{"formula": "rhombohedral Sm", "xc": "r2SCAN+rVV10", "remark": "4f moments left out", "spin magnetic moment of Sm [Bohr magnetons]": 0.21, "expt.": "ordered moment 0.1 μB (rhombohedral, for Sm)"}